Calculated properties

H at an interstitial site in amorphous In-Ga-Zn oxide (In:Ga:Zn = 10:1:1 at. ratio) / DFT-r2SCAN (remark: a learned potential made the glass; not checked against measurements; the RPA puts such levels lower in energy; some of its traps are shallow in r2SCAN, and may ionise in a larger cell) / standard deviation over samples of the +1/-1 occupancy level, each charge at its most stable site 0.12 eV
H at an interstitial site in amorphous In-Ga-Zn oxide (In:Ga:Zn = 5:1:6 at. ratio) / HSE06 (relaxed in HSE06) (remark: a learned potential made the glass; not checked against measurements; the RPA puts such levels lower in energy) / sample-to-sample standard deviation of the transition level ε(+1/-1) between the lowest-energy sites of the respective charge states, with only the hydride counted at q = -1 0.13 eV
H_i in low-density a-InGaZnO4 (ρ = 5.24 g/cm³) / DFT-HSE06 (remark: a learned potential made the glass; not checked against measurements; the RPA puts such levels lower in energy) / sample-to-sample standard deviation of the transition level ε(+1/-1) between the lowest-energy sites of the respective charge states, with only the hydride counted at q = -1 0.14 eV
interstitial H in amorphous In-Ga-Zn oxide (In:Ga:Zn = 2:1:3) / HISS (remark: a learned potential made the glass; not checked against measurements; some of its traps are shallow in r2SCAN, and may ionise in a larger cell) / standard deviation over samples of the +1/-1 occupancy level, each charge at its most stable site 0.26 eV
interstitial hydrogen in amorphous indium zinc oxide (In:Zn = 1:1) / DD-PBE0 (remark: a learned potential made the glass; not checked against measurements; some of its traps are shallow in r2SCAN, and may ionise in a larger cell) / standard deviation over samples of the +1/-1 occupancy level, each charge at its most stable site 0.23 eV
interstitial hydrogen in amorphous gallium zinc oxide (Ga:Zn = 5:1) / DFT-HSE06 (remark: a learned potential made the glass; not checked against measurements; the RPA puts such levels lower in energy) / sample-to-sample standard deviation of the transition level ε(+1/-1) between the lowest-energy sites of the respective charge states, with only the hydride counted at q = -1 0.14 eV / standard deviation over samples of the +1/-1 occupancy level, each charge at its most stable site 0.16 eV
interstitial H in amorphous In-Ga-Zn oxide (In:Ga:Zn = 3:1:1) / HSE06 (relaxed in HSE06) (remark: a learned potential made the glass; not checked against measurements; the RPA puts such levels lower in energy) / sample-to-sample standard deviation of the transition level ε(+1/-1) between the lowest-energy sites of the respective charge states, with only the hydride counted at q = -1 0.10 eV
H at an interstitial site in amorphous In-Ga-Zn oxide (In:Ga:Zn = 2:1:2 at. ratio) / DFT-r2SCAN (remark: a learned potential made the glass; not checked against measurements; the RPA puts such levels lower in energy; some of its traps are shallow in r2SCAN, and may ionise in a larger cell) / standard deviation over samples of the +1/-1 occupancy level, each charge at its most stable site 0.14 eV
a-In2O3:H_i / DD-PBE0 (remark: a learned potential made the glass; not checked against measurements; some of its traps are shallow in r2SCAN, and may ionise in a larger cell) / standard deviation over samples of the +1/-1 occupancy level, each charge at its most stable site 0.17 eV
H at an interstitial site in amorphous In-Ga-Zn oxide (In:Ga:Zn = 2:2:1 at. ratio) / DFT-HSE06 (remark: a learned potential made the glass; not checked against measurements; the RPA puts such levels lower in energy) / sample-to-sample standard deviation of the transition level ε(+1/-1) between the lowest-energy sites of the respective charge states, with only the hydride counted at q = -1 0.11 eV
interstitial hydrogen in amorphous indium gallium oxide (In:Ga = 1:5) / DFT-HSE06 (remark: a learned potential made the glass; not checked against measurements; the RPA puts such levels lower in energy) / sample-to-sample standard deviation of the transition level ε(+1/-1) between the lowest-energy sites of the respective charge states, with only the hydride counted at q = -1 0.19 eV / standard deviation over samples of the +1/-1 occupancy level, each charge at its most stable site 0.19 eV
O-vacancy defect in an a-Ga-Zn-O film composition of Ga:Zn = 2:1 (atomic) / HISS (remark: a learned potential made the glass; not checked against measurements) / standard deviation over samples of the +2/0 occupancy level, each charge at its most stable site 0.25 eV
an O vacancy in amorphous In-Ga-Zn oxide (In:Ga:Zn = 4:1:1) / DD-PBE0 (remark: a learned potential made the glass; not checked against measurements; some of its traps are shallow in r2SCAN, and may ionise in a larger cell) / standard deviation over samples of the +2/0 occupancy level, each charge at its most stable site 0.17 eV
interstitial hydrogen in amorphous indium gallium oxide (In:Ga = 1:2) / DFT-HSE06 (remark: a learned potential made the glass; not checked against measurements; the RPA puts such levels lower in energy) / sample-to-sample standard deviation of the transition level ε(+1/-1) between the lowest-energy sites of the respective charge states, with only the hydride counted at q = -1 0.09 eV / standard deviation over samples of the +1/-1 occupancy level, each charge at its most stable site 0.10 eV
interstitial hydrogen in amorphous gallium zinc oxide (Ga:Zn = 1:2) / DFT-r2SCAN (remark: a learned potential made the glass; not checked against measurements; the RPA puts such levels lower in energy) / sample-to-sample standard deviation of the transition level ε(+1/-1) between the lowest-energy sites of the respective charge states, with only the hydride counted at q = -1 0.22 eV / standard deviation over samples of the +1/-1 occupancy level, each charge at its most stable site 0.20 eV
interstitial H in amorphous In-Ga-Zn oxide (In:Ga:Zn = 1:1:4) / DFT-HSE06 (remark: a learned potential made the glass; not checked against measurements; the RPA puts such levels lower in energy; some of its traps are shallow in r2SCAN, and may ionise in a larger cell) / standard deviation over samples of the +1/-1 occupancy level, each charge at its most stable site 0.28 eV